First-principles data

DFT (r2SCAN) predicts that Au diffusion in bulk Ir (remark: this method missed its lab check) has a migration barrier of the pair of substitutional Au and a vacancy on Ir sites of 2.63 eV.